aluminium antimonide (AlSb), temperature: 300, mass of: Al, mass: 40.0 / Boltzmann equation in r2SCAN+rVV10, with Al's mass set to 40 / share of κ_lat due to interband phonon tunnelling at 300 K (r2SCAN, Boltzmann equation, mass substitution on one element) 0.35 % / four-phonon contribution to the total scattering rate of heat-carrying phonons at 300 K with one element's mass modified (BTE, r2SCAN) 24.1 % / κ-weighted median phonon MFP at 300 K with mass substitution on one element (Boltzmann transport, r2SCAN meta-GGA) 621.6 nm / lattice thermal conductivity along the a axis at 300 K from the Boltzmann transport equation in r2SCAN with the atomic mass of one element changed 59.02 W/(m·K) / κL along b at 300 K (r2SCAN, phonon BTE, modified mass for one element) 59.02 W/(m·K) / κph ∥ c (300 K, phonon BTE, DFT-r2SCAN, modified mass for one element) 59.02 W/(m·K)
trigonal Ca3Ag2Zn2P4 (P-3m1) / HSE06 / magnetic moment per atom 0.0 μB/atom